According to r²SCAN, the Ca-Zn compound CaZn [Pm-3m] (remark: without LO-TO splitting) has a maximum zone-center phonon frequency (no LO-TO splitting) of 164 cm^-1. At the DFT-LDA level, Sn2GeSi9 [P3m1] (remark: without LO-TO splitting) shows a maximum zone-center phonon frequency (no LO-TO splitting) of 480 cm^-1.